compound	space group	case	theory	remark	W$_{sep}$(with Sn) − W$_{sep}$(pure) per Sn atom for rigid cleavage [eV]	critical cleavage stress σ$_c$ for rigid separation, estimated at the PBEsol peak-stress opening [GPa]	relative change in cohesive strength vs. the pure crystal (estimated at the separation where the PBEsol traction peaks) [%]
Fe	Im-3m	cleavage through a sheet of Sn on Fe sites in the (110) plane, 4.55 Sn per nm² or 1 per 4 primitive cells of the plane, neutral cell, cut between atomic planes 1.97 Å apart	r²SCAN+rVV10 on rescaled PBEsol geometries	not checked against measurements	-1.26	31.6	-9.7